At the MVS level, the (110) surface of Mg5Ni (space group P4/mmm) (8.8 Å film) shows a near-Fermi-level density of states (DOS, window half-width ≈ 0.2 eV) of 0.452 states/eV per atom.

According to PBEsol, the (10-10) surface of Zr3CuAl3Si2 (space group P-62m) (11.6 Å film) has a near-Fermi-level density of states (DOS, window half-width ≈ 0.2 eV) of 0.542 states/eV per atom.

According to r2SCAN+SOC, the (110) facet of ZnRu5Ta4 (space group P4/mmm, No. 123) (4.5 Å film) (remark: doubtful) has a near-Fermi-level density of states (DOS, window half-width ≈ 0.2 eV) of 0.727 states/eV per atom.

According to r²SCAN, the (110) surface of TiAgZnIn (space group P4mm) (4.2 Å film) has a near-Fermi-level density of states (DOS, window half-width ≈ 0.2 eV) of 0.941 states/eV per atom.

According to LDA, the (100) facet of NbScSi (space group P4/nmm, No. 129) (9.6 Å film) has a near-Fermi-level density of states (DOS, window half-width ≈ 0.2 eV) of 1.152 states/eV per atom.

At the MS1 level, a (001) film of TiGe (about 9 Å thick, with Hf for the outermost Ti) shows a near-Fermi-level density of states (DOS, window half-width ≈ 0.2 eV) of 0.349 states/eV per atom.

According to N12, Pt3Hf2 (space group I4/mmm, No. 139) has a near-Fermi-level density of states (DOS, window half-width ≈ 0.2 eV) of 0.482 states/eV per atom.

At the vdW-DF-C09 level, the (100) facet of Al2ZrSi (space group I4/mmm, No. 139) (9.6 Å film) shows a near-Fermi-level density of states (DOS, window half-width ≈ 0.2 eV) of 0.399 states/eV per atom.

According to WC, a (10-10) film of ScZr8 (about 7 Å thick ({11-20} on the underlying hexagonal axes), with Ta for the outermost Zr) has a near-Fermi-level density of states (DOS, window half-width ≈ 0.2 eV) of 1.895 states/eV per atom.

At the N12 level, RhCuLaGe2 (space group I-4m2, No. 119) shows a near-Fermi-level density of states (DOS, window half-width ≈ 0.2 eV) of 0.724 states/eV per atom.

According to r2SCAN+SOC, the (100) facet of Ga2Sc2La (space group I4/mmm, No. 139) (4.4 Å film) has a near-Fermi-level density of states (DOS, window half-width ≈ 0.2 eV) of 1.123 states/eV per atom.

According to PBEsol, a (110) film of CoRuY2 (about 7 Å thick, with Pt for the outermost Co) has a near-Fermi-level density of states (DOS, window half-width ≈ 0.2 eV) of 0.793 states/eV per atom and a largest atomic spin magnetic moment of 0.629 μ_B.

According to rVV10, a sheet of NpSe3 (space group P2_1/m, No. 11) (2 layers) has a near-Fermi-level density of states (DOS, window half-width ≈ 0.2 eV) of 0.698 states/eV per atom, a spin polarization ratio near the Fermi energy of 99.99 % and a largest atomic spin magnetic moment of 3.125 μ_B.

At the PBEsol level, the (10-10) facet of TiZr2N (space group P6_3/mmc, No. 194) (11.0 Å film) shows a near-Fermi-level density of states (DOS, window half-width ≈ 0.2 eV) of 1.253 states/eV per atom.

According to r²SCAN, the (100) facet of Ni5Ge (space group C2/m, No. 12) (7.4 Å film) has a near-Fermi-level density of states (DOS, window half-width ≈ 0.2 eV) of 0.885 states/eV per atom, a spin polarization ratio near the Fermi energy of -54.18 % and a largest atomic spin magnetic moment of 0.651 μ_B.

At the r²SCAN level, the (100) surface of Zr2Zn3 (space group Fdd2) (9.3 Å film) shows a near-Fermi-level density of states (DOS, window half-width ≈ 0.2 eV) of 1.157 states/eV per atom.